Calculated properties

| Formula | Space group | Method | Remark | Alloy formation enthalpy from the P63/mmc parent compounds FeCoPt and FeNiPt [meV/atom] |
|---|---|---|---|---|
| Pt<sub>4</sub>Ni<sub>3</sub>CoFe<sub>4</sub> | Imm2 | GAM | doubtful: it includes the strain energy of another functional's geometry | -0.279 |